First-principles data

SiO2(101) (α-cristobalite, 4.9 single silanols/nm²), band of the Si-O stretch of O bonded to Hf and Si (mixed with the Hf-O stretch of O bonded to Hf and Si; one mode per cell) at the reacting site before the step Hf-O-H* + SiCl4 → Hf-O-SiCl3* + HCl (earlier: HfCl4 binds at O-H and loses Cl as HCl, then H2O replaces the grafted group's Cl with OH, releasing HCl (three times)), cell area 1.6 nm² by rev-vdW-DF2 -> bond length averaged over the stretching bonds 1.621 Å
fully passivated Si(100)-2×1 with one OH on each dimer atom along one side of the row and one H on each along the other, band of the O-H stretch of OH bonded to Si (one mode per cell) at the reacting site before the step O-H* + SiMe3(NMe2) → O-SiMe3* + HNMe2, cell area 1.2 nm² by rev-vdW-DF2 -> bond length averaged over the stretching bonds 0.974 Å